Task: estimate the r2SCAN result for the (110) facet of Ca$_{3}$Tl [Fm-3m, No. 225] (top layer Ca$_{3}$Tl, then Ca$_{3}$Tl).
Answer: work function 2.98 eV

Task: estimate the r2SCAN+rVV10 result for a neutral missing Se atom in MoSeS (molybdenum sulfide selenide) [P-6m2, No. 187] (Se-rich).
Answer: formation energy 2.66 eV

Q: What does RPA+ on r2SCAN's orbitals give for K migration by the interstitial mechanism in GeO2 (α-quartz, charge +1) (remark: this method missed its lab check)?
A: The migration barrier (along [0 0 1]) is 0.25 eV.

Task: estimate the r2SCAN result for the (110) facet of HfGe$_{2}$O$_{6}$ [C2/c, No. 15] (top layer GeO$_{2}$, then O).
Answer: filled surface states above valence top 0.29 eV, empty surface states below conduction bottom 0.44 eV and tensile surface stress averaged over directions 1.6 N/m